First-principles data

Crystal & Symmetry & System & Method & Calculated bandgap energy [eV] \\
\hline
Hf2Zr7 & P-62m & (10-10) surface, 7.5 Å film & hybrid DFT (HSE06) & 0.00 \\
MgGeO$_{3}$ & - & (110)-oriented slab, t ≈ 8 Å, outermost O atoms replaced with S & hybrid DFT (HSE06) & 1.79 \\